First-principles data

PBEsol predicts that C3GeO8 (C2) (+1.5% equibiaxial strain in (001)) has an electron band mass of 0.87 m_0.